Simulation summary

O hopping along Ge(for Si³⁺)-CH2(for O)-Ge(for Si⁴⁺) at a Si(001)/SiO2 interface, model A (across 1: Si-O-Si 118°) at +3.0% strain; PET-MAD (a learned potential); defect formation energy relative to the atom in c-Si: 1.61 eV; migration barrier: 1.77 eV
O migration along the Si⁰–Si¹⁺–O path at the Si(001)/SiO2 interface (model A, entry 16, Si–Si bond length 2.34 Å, Si–O–Si bond angle 139°); r²SCAN (VASP, relaxed); defect formation energy relative to the atom in c-Si: -0.376 eV; ΔE of the hop: 4.49 eV
oxygen on the (111) face of nickel subjected to -3% strain; r²SCAN (VASP, four layers); adsorption energy of oxygen at a coverage of 1/4 ML: -2.42 eV; O adsorption energy (θ = 1/4 → 1/2 ML): -1.23 eV; oxygen adsorption energy for the coverage step from 1/2 to 1 ML: 0.545 eV; change in work function at a coverage of 1/4 monolayer: 0.96 eV
Ge hopping along NH(for O)-Si⁴⁺-O at a Si(001)/SiO2 interface, model A (around 25: Si-O-Si 148° and 114°); PET-MAD (a learned potential); ΔE of the hop: -0.885 eV; migration barrier: 2.02 eV
Σ = 9 (221) CSL boundary in iridium whose interstitial voids 1 and 2 are occupied by Si and S respectively; PET-MAD (a learned potential); segregation energy normalised per defect: -1.17 eV; excess volume per unit grain boundary area: 1.32 Å
Ga at film void site 2 (neighbors Ti ×1, Ge ×5) in a-Ti0.50Ge0.50/Ge contact stack sample #1; r²SCAN (VASP, unrelaxed, k points: 4); E_seg relative to the bulk: 1.19 eV; electron Schottky barrier shift Δφ_Bn: -0.130 eV
Ru (10-13) GB structure 2 with B_i at each of sites 1, 2 and 3; LDA (Quantum ESPRESSO, on a learned potential's structure); segregation energy normalised per defect: -1.25 eV
P hopping along Si⁰-Si²⁺-O at a Si(110)/SiO2 interface, model A (entry 40: Si-Si 2.33 Å, Si-O-Si 145°) at +0.9% strain with charge +1; PET-MAD (a learned potential); ΔE of the hop: 1.19 eV; migration barrier: 2.30 eV
H3Si-CH2CHF2 fragmentation with release of CH2CHF; OrbMol (a learned potential, on PBE0 structures); reaction barrier: 1.600 eV; ΔE_r: -0.365 eV
O/W(110) after exposure to 100 L of O2 at 350 K; the mean of r²SCAN and BEEF-vdW; differential adsorption energy ΔE_diff of the last O adatoms: -3.38 eV; mean adsorption energy of oxygen: -3.85 eV
As for Si in plane 4 (site 1, with 4 Si as neighbours) at a contact of amorphous Pt0.50Si0.50 on Si, sample 3; r²SCAN (VASP, relaxed, k points: 4, spin orbit: False); E_seg relative to the bulk: -0.689 eV; electron Schottky barrier shift Δφ_Bn: -0.937 eV; change in volume relative to the undoped structure: 1.83 Å^3
a Σ5(210) grain boundary in Mo with C in hole 1; PET-MAD (a learned potential); segregation energy normalised per defect: -2.17 eV; excess volume per unit grain boundary area: 0.324 Å
P_Si defect at film site 1 of Si/a-Ni0.50Si0.50 interface sample 3 (coordination environment: 1 Ni, 3 Si); PET-MAD (a learned potential, unrelaxed); E_seg relative to the bulk: -0.181 eV
Se dopant occupying Si site 2 in plane 1 of an amorphous Ti0.50Si0.50 contact to Si (4 Ti and 3 Si nearest neighbors, sample 14); PET-MAD (a learned potential, unrelaxed); E_seg relative to the bulk: -1.19 eV
oxygen on Rh(111); PET-MAD (a learned potential); adsorption energy of oxygen at a coverage of 1/4 ML: -2.94 eV; O adsorption energy (θ = 1/4 → 1/2 ML): -2.41 eV; oxygen adsorption energy for the coverage step from 1/2 to 1 ML: -1.31 eV; ν_⊥(O) at 1/4 ML: 515 cm^-1
B-doped W Σ17(410) grain boundary (interstitial site 1); PET-MAD (a learned potential); segregation energy normalised per defect: -4.06 eV; excess volume per unit grain boundary area: 0.349 Å
B-on-Si defect in atomic layer 2 (site 1, next to 4 Si atoms) of the Si/amorphous Zr0.50Si0.50 junction, sample 3; r²SCAN (VASP, relaxed); E_seg relative to the bulk: -0.636 eV; electron Schottky barrier shift Δφ_Bn: 0.334 eV; change in volume relative to the undoped structure: -12.8 Å^3
N hop CH2 (O site) → Si⁴⁺ → CH2 (O site) at SiO2/Si(110) (model A, around site 42, Si-O-Si = 164° and 121°, ε = -1.2%); PET-MAD (a learned potential); ΔE of the hop: -0.931 eV; migration barrier: 2.89 eV
atomic oxygen on a Ni monolayer on Cu/Ni(111) at a strain of +2%; r²SCAN (our DFT code); adsorption energy of oxygen at a coverage of 1/4 ML: -3.06 eV; O adsorption energy (θ = 1/4 → 1/2 ML): -1.84 eV; oxygen adsorption energy for the coverage step from 1/2 to 1 ML: -0.449 eV; ν_⊥(O) at 1/4 ML: 510 cm^-1
Σ11(113) grain boundary in Cu with O at interstitial site 1 (4-fold supercell); LDA (SIESTA, unrelaxed, basis: double-ζ polarised, transmission mesh ang: 130); RA product: 0.2806 fΩ m²
O hopping along Si⁰-Si²⁺-NH(for O) at a Si(001)/SiO2 interface, model B (entry 33: Si-Si 2.37 Å, Si-O-Si 143°) at +1.0% strain with charge +1; PET-MAD (a learned potential); formation energy ΔE_f w.r.t. the atom in c-Si and a host carrying the same net charge: -1.26 eV; ΔE of the hop: 4.04 eV
a (10-12) grain boundary in Ru with its roomy atom taken out; PET-MAD (a learned potential); segregation energy normalised per defect: 0.12 eV; γ_GB: 2.95 J/m^2; excess volume per unit grain boundary area: 0.868 Å
O2 on a one-atom-thick Zn overlayer on Os(0001) (strained by -4.5%, O adatoms at 1/4 ML); PET-MAD (a learned potential); O2 dissociation energy barrier ΔE‡: 0.00 eV; dissociative adsorption energy of O2: -6.52 eV
antimony diffusing via Si⁰–Si³⁺–O at the SiO2/Si(110) interface strained by +5.0% (model A, entry 43: d(Si–Si) = 2.37 Å, ∠Si–O–Si = 145°); PET-MAD (a learned potential); ΔE of the hop: 1.52 eV; migration barrier: 2.19 eV